Simulation summary

| crystal | space group | functional | mean E_vac for a set of vacancies [eV] |
|---|---|---|---|
| orthorhombic Ca4GeSi3 | Pmm2, no. 25 | r²SCAN | 1.29 |
| Nb5Si3 | I4/mcm | r²SCAN | 2.21 |